Calculated properties

We ran LAK on r²SCAN geometries on heavily doped Ge (Fd-3m) with N substituting for 0.463% of the host atoms (2.0×10²⁰ cm⁻³) (periodic dopants in the neutral charge state, undoped r2SCAN lattice vectors, spin-orbit effects omitted, bottom of the conduction band taken at L) (remark: not checked against measurements) and found that its energy of the zone-centre electron valley measured from the conduction-band edge, without doping is 0.032 eV, its change in Γ-valley energy upon doping, measured from the conduction band edge is 0.044 eV, its energy above the CBM of the electron valley 0.81 of the way from the zone center to X, without doping is 0.301 eV and its energy shift upon doping of the conduction valley at 0.81 of the Γ–X distance, measured from the band edge is -0.038 eV.

We ran DFT-r2SCAN on Ge (Fd-3m) with Pb on 1.56% of the Ge sites (6.8×10²⁰ cm⁻³) (periodic array of neutral dopants, at the undoped r2SCAN lattice, no spin-orbit coupling, conduction band edge taken at L) (remark: not checked against measurements) and found that its energy of the zone-centre electron valley measured from the conduction-band edge, without doping is -0.062 eV, its change in Γ-valley energy upon doping, measured from the conduction band edge is 0.008 eV, its energy above the CBM of the electron valley 0.81 of the way from the zone center to X, without doping is 0.346 eV and its energy shift upon doping of the conduction valley at 0.81 of the Γ–X distance, measured from the band edge is -0.005 eV.